Simulation summary

With PBE0-D3(BJ), we obtain for the gas-phase reaction Cd(OMe)2 → Cd(OMe) + OMe a Cd-O internuclear distance to the outgoing ligand in the undissociated reactant of 1.959 Å, a total Mayer-Wiberg bond order to the leaving ligand of 0.48, a relaxed force constant of the breaking bond of 290 N/m, a total Bader charge of the departing ligand in the reactant complex of -0.59 e and an electronic dissociation energy to unrelaxed fragments of 274 kJ mol⁻¹.